formula, case, functional, remark, thermochemical reaction threshold ΔE(0 K) [eV]
electron-induced dipolar dissociation of gaseous Ga(OAc)3 into Ga(OAc)2⁺ and OAc⁻, -, r2SCAN-D4//ωB97X-D3(BJ), not checked against measurements, 7.90
gas-phase dissociative ionization e⁻ + NHEt → CH2=NH + CH3⁺ + 2 e⁻, parent molecule: ethylaminyl radical, PBE0-D3(BJ)//ωB97X-D3(BJ), not checked against measurements, 11.05
gas-phase dissociative ionization e⁻ + PCl2(NHMe) → PCl(NHMe) + Cl⁺ + 2 e⁻, -, r2SCAN-D4//ωB97X-D3(BJ), not checked against measurements, 16.49
dissociative electron attachment to gas-phase SnCl(NH2)2 forming NH2⁻ and SnCl(NH2), -, ωB97M-V//ωB97X-D3(BJ), not checked against measurements, 0.51
gas-phase dissociative ionization e⁻ + PtMe2(cod) → PtMe(cod)⁺ + CH3 + 2 e⁻, "cod: 1,5-cyclooctadiene", r2SCAN-D4//ωB97X-D3(BJ), not checked against measurements, 8.79
gas-phase dissociative ionization e⁻ + Hf(tBu)Cl3 → HfCl3 + tBu⁺ + 2 e⁻, -, B2GP-PLYP-D3(BJ)//ωB97X-D3(BJ), not checked against measurements, 9.78
the gas-phase dissociative electron attachment e⁻ + AlH(nPr) → AlH + nPr⁻, -, CCSD(T)//ωB97X-D3(BJ), not checked against measurements, 1.74
gas-phase dissociative electron attachment e⁻ + SiCl(OMe) → Si(OMe)⁻ + Cl, -, B2GP-PLYP-D3(BJ)//ωB97X-D3(BJ), not checked against measurements, 4.20
gas-phase dissociative electron attachment e⁻ + HfCp2Br2 → HfCp2Br + Br⁻, -, B2GP-PLYP-D3(BJ)//ωB97X-D3(BJ), not checked against measurements, 0.86
the gas-phase ion-pair formation e⁻ + SiH3(nPr) → SiH3⁻ + nPr⁺ (rearranged) + e⁻, -, r2SCAN-D4//ωB97X-D3(BJ), not checked against measurements, 9.24
the gas-phase dissociative electron attachment e⁻ + SiF2(OH)2 → SiF2(OH)⁻ + OH, -, PBE0-D3(BJ)//ωB97X-D3(BJ), not checked against measurements, 3.77
the gas-phase dissociative ionization e⁻ + CdI → Cd⁺ + I + 2 e⁻, -, ωB97M-V//ωB97X-D3(BJ), not checked against measurements, 9.79